Computed values

## Np2H2TeS (space group P-3m1)
r²SCAN results
barycentre of the filled part of the Te 5s band referenced to the valence band edge Ev: -10.89 eV
electron occupation of the 5p subshell per tellurium atom: 4.2
barycentre of the filled part of the Te 5p band referenced to the valence band edge Ev: -2.41 eV
electron occupation of the 3p subshell per sulfur atom: 4.5
barycentre of the filled part of the S 3p band referenced to the valence band edge Ev: -3.86 eV